Relaxed structures from a DFT study of Ga on Al's site next to Ti on Al's site in AlN (P63mc)

They can include metastable forms, forms that only their symmetry keeps from distorting, and reference structures, such as a clean host or a free molecule. Many lattices were held, and may come from another functional. Learned potentials proposed many of the starting structures, and made any amorphous part.

A supercell with the defect (78 Al, 1 Ga, 80 N and 1 Ti atoms, charge +1), relaxed in r2SCAN:
160
Lattice="-12.4285 0 0 6.2142 -5.3817 9.9579 -1.5536 13.4542 0" pbc="T T T"
Al -12.439 1.809 0.005
Al -9.316 1.808 0.006
Al -6.208 1.798 0.004
Al -3.107 1.795 0.002
Al -10.875 4.486 0.001
Al -7.766 4.486 0.002
Al -4.66 4.485 0.006
Al -1.555 4.487 0.002
Al -12.429 7.169 0.003
Al -9.319 7.166 0.003
Al -6.213 7.175 0.005
Al -3.11 7.173 0.005
Al -10.87 9.828 0.01
Al -7.763 9.864 0.004
Al -4.661 9.867 0.001
Al -1.561 9.856 0.005
Ga -12.459 12.577 0.019
Al -9.287 12.572 0.011
Al -6.208 12.56 0.004
Al -3.122 12.561 0.004
N -7.77 -0.899 1.895
N -4.661 -0.897 1.9
N -1.551 -0.898 1.9
N -9.322 1.792 1.9
N -6.216 1.79 1.9
N -3.106 1.791 1.901
N 0.002 1.792 1.901
N -10.875 4.484 1.899
N -7.769 4.483 1.901
N -4.661 4.484 1.912
N -1.552 4.484 1.902
N -9.323 7.177 1.9
N -6.214 7.176 1.911
N -3.108 7.175 1.911
N 0.001 7.179 1.899
N -10.875 9.87 1.895
N -7.77 9.869 1.899
N -4.66 9.869 1.9
N -1.552 9.869 1.9
N -10.872 -0.898 1.956
Al -10.874 0.908 2.507
Al -7.77 0.898 2.494
Al -4.66 0.896 2.49
Al -1.551 0.896 2.492
Al -9.324 3.588 2.49
Al -6.219 3.583 2.484
Al -3.102 3.583 2.485
Al 0.002 3.587 2.491
Al -10.875 6.277 2.488
Al -7.773 6.276 2.484
Al -4.661 6.278 2.488
Al -1.548 6.276 2.484
Al -9.32 8.969 2.49
Al -6.215 8.976 2.484
Al -3.107 8.975 2.485
Al -0.001 8.971 2.493
Al -10.867 11.656 2.508
Al -7.766 11.662 2.492
Al -4.661 11.663 2.491
Al -1.561 11.656 2.506
N -9.319 -1.795 4.398
N -6.216 -1.789 4.388
N -3.106 -1.79 4.389
N -0.001 -1.793 4.399
N -7.771 0.896 4.39
N -4.661 0.898 4.39
N -1.551 0.896 4.391
N 1.554 0.9 4.4
N -9.323 3.586 4.389
N -6.219 3.583 4.387
N -3.102 3.584 4.388
N 0.001 3.587 4.391
N -7.774 6.277 4.388
N -4.661 6.279 4.417
N -1.548 6.277 4.387
N 1.553 6.277 4.386
N -9.324 8.972 4.386
N -6.216 8.978 4.388
N -3.105 8.976 4.387
N 0.001 8.972 4.39
Al -4.661 4.463 4.934
Al -6.233 7.187 4.935
Al -3.089 7.186 4.934
Al -7.769 -0.895 4.986
Al -4.661 -0.896 4.978
Al -1.553 -0.895 4.983
Al 1.555 -0.895 4.985
Al -9.322 1.794 4.985
Al -6.217 1.786 4.977
Al -3.104 1.786 4.976
Al 0 1.794 4.984
Al -7.773 4.48 4.971
Al -1.548 4.481 4.974
Al 1.553 4.484 4.978
Al -9.329 7.179 4.971
Al 0.006 7.178 4.974
Al -7.775 9.874 4.973
Al -4.659 9.875 4.971
Al -1.548 9.871 4.981
Al 1.554 9.868 4.985
N -6.224 -3.578 6.87
N -3.104 -3.586 6.872
N 0.007 -3.582 6.88
N 3.106 -3.586 6.882
N -7.771 -0.896 6.882
N -4.662 -0.899 6.878
N -1.551 -0.899 6.882
N 1.555 -0.895 6.884
N -6.217 1.784 6.878
N -3.104 1.783 6.877
N 0 1.793 6.884
N 3.107 1.794 6.883
N -4.66 4.44 6.861
N -7.769 4.481 6.872
N -1.553 4.484 6.878
N 1.554 4.486 6.879
N -9.332 7.182 6.869
N -6.253 7.198 6.863
N -3.069 7.197 6.86
N 0.005 7.18 6.874
Ti -4.658 6.277 7.415
Al -6.219 -1.786 7.47
Al -3.106 -1.785 7.469
Al 0.005 -1.787 7.473
Al 3.106 -1.792 7.474
Al -7.774 0.892 7.473
Al -4.661 0.891 7.469
Al -1.548 0.891 7.473
Al 1.554 0.897 7.474
Al -6.244 3.558 7.473
Al -3.077 3.556 7.474
Al 0.007 3.583 7.471
Al 3.1 3.583 7.471
Al -7.812 6.266 7.461
Al -1.514 6.268 7.474
Al 1.552 6.279 7.468
Al -6.226 9.017 7.461
Al -3.097 9.01 7.474
Al 0.004 8.973 7.472
Al 3.103 8.974 7.469
N -4.661 -4.433 9.345
N -7.81 6.254 9.345
N -4.617 6.254 9.338
N -1.554 -4.484 9.366
N 1.554 -4.485 9.37
N 4.662 -4.485 9.368
N -6.217 -1.787 9.368
N -3.105 -1.788 9.367
N 0.001 -1.794 9.373
N 3.106 -1.793 9.374
N -4.66 0.898 9.368
N -1.55 0.897 9.372
N 1.553 0.896 9.376
N 4.659 0.9 9.373
N -6.215 3.588 9.365
N -3.102 3.582 9.365
N 0 3.587 9.371
N 3.104 3.583 9.371
N -1.547 6.278 9.364
N 1.549 6.278 9.366

A supercell with the defect (79 Al, 80 N and 1 Ti atoms, charge +1), relaxed in r2SCAN:
160
Lattice="-12.4285 0 0 6.2142 -5.3817 9.9579 -1.5536 13.4542 0" pbc="T T T"
Al -12.459 1.825 0.006
Al -9.291 1.824 0.007
Al -6.207 1.799 0.002
Al -3.114 1.799 0.001
Al -10.875 4.491 0.001
Al -7.762 4.491 0.004
Al -4.661 4.486 0.005
Al -1.559 4.491 0.002
Al -12.429 7.168 0.001
Al -9.316 7.169 0.003
Al -6.213 7.175 0.006
Al -3.112 7.169 0.004
Al -10.864 9.825 0.006
Al -1.564 9.825 0.007
Al -7.763 9.862 0.003
Al -4.666 9.862 0.003
Al -9.282 12.569 0.006
Al -6.214 12.558 0.001
Al -3.146 12.569 0.007
N -10.875 -0.897 1.887
N -7.767 -0.896 1.897
N -4.66 -0.896 1.899
N -1.554 -0.896 1.897
N -9.32 1.794 1.897
N -6.215 1.793 1.899
N -3.106 1.793 1.899
N -0.001 1.795 1.896
N -10.875 4.484 1.9
N -7.767 4.485 1.904
N -4.661 4.484 1.905
N -1.554 4.485 1.9
N -9.32 7.174 1.904
N -6.214 7.175 1.908
N -3.108 7.174 1.904
N 0 7.176 1.899
N -10.875 9.865 1.897
N -7.767 9.866 1.904
N -4.661 9.867 1.904
N -1.554 9.865 1.897
Al -10.875 0.928 2.501
Al -7.763 0.9 2.495
Al -4.66 0.898 2.492
Al -1.558 0.9 2.495
Al -9.321 3.595 2.493
Al -6.213 3.587 2.492
Al -3.107 3.588 2.491
Al -0.002 3.595 2.493
Al -10.875 6.278 2.49
Al -7.766 6.278 2.495
Al -4.661 6.277 2.495
Al -1.554 6.278 2.491
Al -9.316 8.964 2.493
Al -6.214 8.968 2.495
Al -3.112 8.965 2.493
Al 0 8.964 2.495
Al -10.849 11.645 2.501
Al -1.58 11.645 2.501
Al -7.762 11.659 2.493
Al -4.666 11.659 2.494
N -9.324 -1.792 4.385
N -6.215 -1.791 4.39
N -3.105 -1.791 4.39
N 0.003 -1.792 4.385
N -7.769 0.897 4.389
N -4.66 0.897 4.39
N -1.552 0.897 4.389
N 1.553 0.895 4.385
N -9.323 3.586 4.39
N -6.214 3.586 4.392
N -3.105 3.586 4.39
N 0.001 3.586 4.39
N -7.768 6.279 4.402
N -4.661 6.279 4.402
N -1.552 6.278 4.39
N 1.553 6.278 4.39
N -9.324 8.972 4.391
N -6.214 8.97 4.401
N -3.105 8.972 4.391
N 0 8.971 4.389
Al -7.768 -0.894 4.982
Al -4.66 -0.894 4.98
Al -1.553 -0.893 4.983
Al 1.553 -0.896 4.986
Al -9.321 1.793 4.983
Al -6.213 1.792 4.98
Al -3.107 1.793 4.98
Al -0.002 1.795 4.983
Al -7.769 4.478 4.975
Al -4.659 4.478 4.974
Al -1.553 4.483 4.979
Al 1.552 4.484 4.98
Al -9.327 7.177 4.975
Al -6.214 7.176 4.977
Al -3.101 7.177 4.975
Al 0 7.175 4.979
Al -7.772 9.871 4.975
Al -4.656 9.871 4.976
Al -1.551 9.866 4.982
Al 1.551 9.866 4.982
N -6.219 -3.584 6.878
N -3.103 -3.584 6.879
N 0.001 -3.585 6.879
N 3.106 -3.585 6.879
N -7.771 -0.896 6.879
N -4.66 -0.897 6.879
N -1.55 -0.897 6.879
N 1.553 -0.897 6.879
N -6.215 1.791 6.88
N -3.105 1.791 6.879
N 0.002 1.793 6.879
N 3.105 1.791 6.879
N -7.769 4.478 6.879
N -4.659 4.478 6.879
N -1.552 4.483 6.879
N 1.553 4.484 6.88
N -9.326 7.178 6.879
N -6.214 7.176 6.905
N -3.102 7.178 6.879
N 0 7.177 6.878
Al -7.785 6.268 7.426
Al -4.643 6.268 7.425
Al -6.214 8.99 7.426
Al -6.216 -1.786 7.466
Al -3.104 -1.786 7.467
Al 0.001 -1.792 7.472
Al 3.106 -1.792 7.472
Al -7.77 0.897 7.469
Al -4.659 0.897 7.468
Al -1.551 0.897 7.47
Al 1.552 0.896 7.473
Al -6.214 3.581 7.463
Al -3.101 3.581 7.466
Al 0 3.585 7.47
Al 3.101 3.582 7.467
Al -1.547 6.275 7.465
Al 1.547 6.276 7.465
Al -3.102 8.973 7.464
Al 0 8.97 7.468
Al 3.102 8.973 7.464
N -1.553 -4.484 9.367
N 1.554 -4.486 9.368
N 4.66 -4.484 9.367
N -4.661 -4.443 9.355
N -6.217 -1.784 9.366
N -3.104 -1.784 9.368
N 0 -1.793 9.371
N 3.106 -1.792 9.37
N -4.659 0.9 9.369
N -1.55 0.898 9.37
N 1.551 0.895 9.372
N 4.658 0.9 9.369
N -6.214 3.589 9.367
N -3.101 3.582 9.368
N 0 3.586 9.371
N 3.101 3.582 9.369
N -7.803 6.259 9.355
N -4.626 6.259 9.355
N -1.548 6.275 9.367
N 1.548 6.275 9.367
Ti -6.214 7.176 9.914
